Simulation summary

- CdZn2STeSe (space group I212121): optPBE-vdW theoretical bandgap energy 0.16 eV
- Pd₆YCa (space group #187): HISS density of electronic states g(E) within roughly 0.4 eV on either side of the Fermi level 0.240 states/eV per atom
- PbFe₂Sr₂BaO₉ (space group #164): TM net magnetization 0.53 Bohr magnetons per atom
- Al₂Ca₃O₆ (space group #139): r²SCAN cell length a 3.655 angstrom, lattice parameter c 18.89 angstrom